DFT results

Compound	Space group	Case	Theory	Remark	Result	experiment
fcc Au	-	-	r2SCAN+rVV10	-	DOS near EF (about ±0.4 eV) 0.286 states/eV per atom; modulus of rigidity (Hill average) 21.99 GPa; isotropic Young's modulus in the Voigt–Reuss–Hill (VRH) scheme 63.23 GPa; elastic stiffness constant C11 185.3 GPa; elastic stiffness constant C12 160.1 GPa; elastic stiffness constant C44 31.93 GPa	shear modulus 27 GPa (fcc), Young's modulus 79 GPa (fcc), C11 186 GPa (single crystal, 298 K, adiabatic), C12 162.98 GPa (single crystal, 296.5 K), C44 42 GPa (fcc, 298 K)
trigonal Al3Cu2	P-3m1	Sn_Al center (11-fold site), with 16.7% tin	DFT-PBE	-	DOS near EF (about ±0.4 eV) 0.332 states/eV per atom	-
rock-salt ScP	Fm-3m	Zr_Sc center, with 12.5% zirconium	DFT-PBEsol	-	DOS near EF (about ±0.4 eV) 0.180 states/eV per atom	-
rhombohedral SnGe9	R3m	neutral Sn_Ge center (site 3 of 9), 30 atoms per supercell	GFN1-xTB (tight binding)	-	DOS near EF (about ±0.4 eV) 0.077 states/eV per atom	-
o-RuZrP	-	O_P center, with 25% oxygen	DFT (LDA)	-	DOS near EF (about ±0.4 eV) 0.634 states/eV per atom	-
L12 AgAu3	Pm-3m	-	DFT (LDA)	-	DOS near EF (about ±0.4 eV) 0.285 states/eV per atom	-
HfTiSi2	P21/m	Al substituting for Si (next to 4 Hf, 2 Si and 3 Ti), 12.5% Al	DFT (LDA)	-	DOS near EF (about ±0.4 eV) 0.409 states/eV per atom	-
full-Heusler FeCo2Si	-	-	DFT (LDA)	doubtful	DOS near EF (about ±0.4 eV) 0.920 states/eV per atom; degree of spin polarisation around EF -49.82 %	-
orthorhombic Sn2Cu3Au3	Amm2	-	PBE+D3(BJ)	-	DOS near EF (about ±0.4 eV) 0.275 states/eV per atom	-
rhombohedral Cr2Se3	R-3	-	DFT-PBEsol	doubtful: the average over energy may be far from the value at the Fermi level itself, and can even change the other way	DOS near EF (about ±0.4 eV) 0.317 states/eV per atom	-
La3AlC	Pm-3m	Sn substituting for Al, 1 in 8	revPBE+D3(BJ)	-	DOS near EF (about ±0.4 eV) 0.669 states/eV per atom	-
Si7C5Ge2	P1	neutral Ge vacancy (site 1 of 2), 28-atom cell	DFT-r2SCAN	-	DOS near EF (about ±0.4 eV) 0.122 states/eV per atom	-
orthorhombic Pt2RuPd3Si3	Amm2	-	DFT-PBE	-	DOS near EF (about ±0.4 eV) 0.482 states/eV per atom	-
CoPtNi	P3m1	-	rev-vdW-DF2	-	DOS near EF (about ±0.4 eV) 1.250 states/eV per atom; degree of spin polarisation around EF -65.50 %; largest single-site spin moment (m_max) 1.823 μB	-
monoclinic PbSn2Si5	Cm	P_Pb center, 1 in every 4 substituted	DFT-r2SCAN	-	DOS near EF (about ±0.4 eV) 0.142 states/eV per atom	-
TaMoS2Se2	P3m1	Bi substituting for Se (next to 3 Mo), 1 in 8	rVV10	-	DOS near EF (about ±0.4 eV) 0.527 states/eV per atom	-